DFT results

Formula  Space group  Method  Heat of formation [eV/atom]
La6SbBi5  C2/m  r2SCAN meta-GGA  -1.36
HfNiSi3  Cmmm  HSE06 hybrid DFT  -0.58